- zinc-blende GaSb [F$\bar{4}$3m], $\mathrm{Cd_{Ga}}$ defect, Cd doping level: 12.5%: DFT-PBEsol (remark: doubtful) net μ$_{spin}$ per cell 0.394 μB, largest on-site spin moment 0.032 μB
- BP [I$\bar{4}$m2], $\mathrm{V_{B}}^{0}$ defect, 32-atom simulation cell, +1.6% equibiaxial strain parallel to (001): DFT-PBE (remark: doubtful) net μ$_{spin}$ per cell 0.230 μB, largest on-site spin moment 0.021 μB
- SnPtS$_2$Se$_2$ [P3m1], $\mathrm{Al_{Sn}}$ defect, 1-in-4 replacement: DFT (LDA) (remark: doubtful) net μ$_{spin}$ per cell 0.011 μB, largest on-site spin moment 0.001 μB
- ReO3-type AlF$_3$, $\mathrm{V_{F}}^{0}$ defect, 32-atom supercell: DFT-PBEsol net μ$_{spin}$ per cell 1 μB, largest on-site spin moment 0.076 μB
- HfZrO4 [C2/m], neutral Hf vacancy, 36-atom cell: DFT-PBEsol net μ$_{spin}$ per cell 3.999 μB, largest on-site spin moment 0.638 μB
- MgZnSSe [Pmm2], $\mathrm{As_{Se}}$ defect, 1-in-8 replacement: RPBE net μ$_{spin}$ per cell 1 μB, largest on-site spin moment 0.570 μB
- ZnH$_2$O$_2$, $\mathrm{V_{H}}^{0}$ defect in a sheet, 35-atom supercell: DFT-PBE net μ$_{spin}$ per cell 1 μB, largest on-site spin moment 0.550 μB
- Hf2SnSiO8 [I-4m2], neutral Hf vacancy (4-fold site), 24-atom cell: DFT-PBEsol net μ$_{spin}$ per cell 4 μB, largest on-site spin moment 0.445 μB
- HfZr$_3$O$_8$ [P$\bar{4}$m2], $\mathrm{N_{O}}$ defect (site 2 of 4), N doping level: 12.5%: DFT-PBE net μ$_{spin}$ per cell 1 μB, largest on-site spin moment 0.624 μB
- Mg$_3$SSe$_2$ [Imm2], $\mathrm{In_{Mg}}$ defect (next to 1 S and 3 Se), 1-in-15 replacement: hybrid DFT (HSE06) (remark: doubtful) net μ$_{spin}$ per cell 1 μB
- SiGe$_5$N$_8$ [Pm], $\mathrm{C_{N}}$ defect (site 5 of 8), 1-in-16 replacement: DFT-PBE net μ$_{spin}$ per cell 1 μB, largest on-site spin moment 0.434 μB
- VCr2O6 [P42/mnm], Fe substituting for V, 1 in 4: DFT-PBEsol (remark: doubtful: the moment doesn't fit the electron count, so bands are partly filled on this k-mesh) net μ$_{spin}$ per cell 19.5 μB, largest on-site spin moment 2.163 μB
- ScGaAl$_2$O$_6$ [R3], $\mathrm{V_{Sc}}^{0}$ defect, 40-atom supercell: DFT-PBE net μ$_{spin}$ per cell 3 μB, largest on-site spin moment 0.428 μB
- Cd$_6$SSe$_5$ [R3], $\mathrm{V_{Cd}}^{0}$ defect (site 4 of 4), 24-atom supercell: r2SCAN+D4 (remark: doubtful: the moment doesn't fit the electron count, so bands are partly filled on this k-mesh) net μ$_{spin}$ per cell 1.472 μB, largest on-site spin moment 0.246 μB
- ilmenite-type LiNbO$_3$, $\mathrm{Hf_{Nb}}$ defect, 1-in-8 replacement: DFT-PBEsol net μ$_{spin}$ per cell 0.997 μB, largest on-site spin moment 0.076 μB
- Rb$_3$TaO$_8$ [I$\bar{4}$2m], $\mathrm{V_{Rb}}^{0}$ defect (8-fold site), 24-atom supercell: DFT-PBE net μ$_{spin}$ per cell 1 μB, largest on-site spin moment 0.071 μB
- Sn$_2$GeSiO$_8$ [Cmmm], $\mathrm{V_{Sn}}^{0}$ defect, 24-atom supercell: PBE+D3 (remark: doubtful) net μ$_{spin}$ per cell 3.967 μB
- InGa2As3 [P3m1], Sn substituting for As (site 5 of 6), 1 in 18: DFT-PBEsol (remark: doubtful: the moment doesn't fit the electron count, so bands are partly filled on this k-mesh) net μ$_{spin}$ per cell 0.681 μB, largest on-site spin moment 0.160 μB
- Ge$_4$Si [C2/m], $\mathrm{V_{Ge}}^{0}$ defect (site 4 of 4), 30-atom supercell: PBE0 (remark: doubtful) net μ$_{spin}$ per cell 0.500 μB, largest on-site spin moment 0.140 μB
- ScCuSTe [Pmm2], $\mathrm{Zr_{Sc}}$ defect, 1-in-8 replacement: DFT-PBEsol (remark: doubtful: the moment doesn't fit the electron count, so bands are partly filled on this k-mesh) net μ$_{spin}$ per cell 0.586 μB, largest on-site spin moment 0.102 μB
- Ga$_4$Se$_3$S [P3m1], $\mathrm{Ga_{Se}}^{0}$ defect (site 1 of 3), 32-atom supercell: LAK (remark: doubtful: the moment doesn't fit the electron count, so bands are partly filled on this k-mesh) net μ$_{spin}$ per cell 0.778 μB, largest on-site spin moment 0.170 μB
- CsBe$_2$BO$_3$F$_2$ [R32], $\mathrm{N_{O}}$ defect, 1-in-12 replacement: DFT-PBEsol net μ$_{spin}$ per cell 1 μB, largest on-site spin moment 0.398 μB
- wurtzite GaN, $\mathrm{V_{N}}^{0}$ defect, 36-atom supercell: DFT (LDA) (remark: doubtful) net μ$_{spin}$ per cell 0.467 μB, largest on-site spin moment 0.030 μB
- Zr$_3$Si$_3$N$_8$ [R3], $\mathrm{V_{N}}^{0}$ defect (next to 3 Si), 28-atom supercell: DFT-PBEsol net μ$_{spin}$ per cell 0.998 μB, largest on-site spin moment 0.071 μB